Computed values

formula & symmetry & theory & atomic volume [Å³ per atom] \\
\hline
CrOsO$_5$ & #15 & PBE+U & 16.0 \\